DFT results

r²SCAN with HSE06's shift run on amorphous Ga71Si29 oxide (remark: a learned potential made the glass) finished: calculated Tauc gap = 3.996 eV, refractive index at 633 nm = 1.739
r²SCAN with HSE06's shift run on amorphous titanium zirconium oxide (Zr/(Ti+Zr) = 0.35) (remark: a learned potential made the glass) finished: calculated Tauc gap = 4.131 eV, refractive index at 633 nm = 2.351
r²SCAN with HSE06's shift run on amorphous Ti65Al29Si6 oxide (remark: a learned potential made the glass) finished: calculated Tauc gap = 4.123 eV, refractive index at 633 nm = 2.168
r²SCAN with HSE06's shift run on amorphous B61Al39 oxide (remark: a learned potential made the glass) finished: calculated Tauc gap = 6.885 eV, refractive index at 633 nm = 1.539
r²SCAN with HSE06's shift run on amorphous titanium germanium hafnium oxide (Ge/(Ti+Ge+Hf) = 0.21, Hf/(Ti+Ge+Hf) = 0.1) (remark: a learned potential made the glass) finished: calculated Tauc gap = 4.192 eV, refractive index at 633 nm = 2.211
r²SCAN with HSE06's shift run on amorphous Al61Hf30Zr9 oxide (remark: a learned potential made the glass) finished: calculated Tauc gap = 5.597 eV, refractive index at 633 nm = 1.863
r²SCAN with HSE06's shift run on amorphous HfTaZrAlOx (Hf:Ta:Zr:Al = 58:28:9:5) (remark: a learned potential made the glass) finished: calculated Tauc gap = 4.928 eV, refractive index at 633 nm = 2.089
r²SCAN with HSE06's shift run on amorphous Si51Al23B16Ca10 oxynitride with 29% N (remark: a learned potential made the glass) finished: calculated Tauc gap = 5.242 eV, refractive index at 633 nm = 1.691
r²SCAN with HSE06's shift run on amorphous Si87Zr13 oxide (remark: a learned potential made the glass) finished: calculated Tauc gap = 6.395 eV, refractive index at 633 nm = 1.527
r²SCAN with HSE06's shift run on amorphous Ag–Ge–Si–Se (12 at.% Ag, 26 at.% Ge, 25 at.% Si and 37 at.% Se) (remark: a learned potential made the glass; this method failed a lab check: Tauc gap, between like materials) finished: calculated Tauc gap = 0.421 eV
r²SCAN with HSE06's shift run on amorphous AlMgSiOx (Al:Mg:Si = 67:24:9) (remark: a learned potential made the glass) finished: calculated Tauc gap = 5.371 eV, refractive index at 633 nm = 1.649
r²SCAN with HSE06's shift run on amorphous tin indium gallium oxide (Sn0.52In0.26Ga0.22O1.76) (remark: a learned potential made the glass) finished: calculated Tauc gap = 2.270 eV, refractive index at 633 nm = 2.067
r²SCAN with HSE06's shift run on amorphous As–Se (8 at.% As and 92 at.% Se) (remark: a learned potential made the glass; this method failed a lab check: Tauc gap, between like materials) finished: calculated Tauc gap = 1.482 eV
r²SCAN with HSE06's shift run on amorphous Ge41Si25Se29S5 (remark: a learned potential made the glass; this method failed a lab check: Tauc gap, between like materials) finished: calculated Tauc gap = 0.968 eV
r²SCAN with HSE06's shift run on amorphous Ga–Sb–Te–Se (24 at.% Ga, 40 at.% Sb, 26 at.% Te and 10 at.% Se) (remark: a learned potential made the glass; this method failed a lab check: Tauc gap, between like materials) finished: calculated Tauc gap = 0.652 eV
r²SCAN with HSE06's shift run on amorphous Sb21Ga20Se49Te10 (remark: a learned potential made the glass; this method failed a lab check: Tauc gap, between like materials) finished: calculated Tauc gap = 1.444 eV